According to DD-r2SCANH, CO2 (Pbcn) (at 1.5 GPa) has a calculated E_gap of 11.8 eV.
At the CHGNet 0.3.0 (machine-learned potential) level, CoMn (P3m1) (+2.4% biaxial strain in the (10-10) plane) shows a mean atomic volume of 11 A^3/atom.